Computed values

## NbTaTi2N4 (space group Pmm2)
rVV10 results
average volume per atom: 10.4 Å³ per atom

## RuZrSr2O6 (space group P4/mmm)
MACE-MPA-0 (machine-learned potential) results
average volume per atom: 13.8 Å³ per atom

## AlTi3C2 MAX phase
PET-OMat-S (machine-learned potential) results
average volume per atom: 12.8 Å³ per atom

## Sn3Si3C4Ge2 (space group P3m1)
rev-vdW-DF2 results
average volume per atom: 16.8 Å³ per atom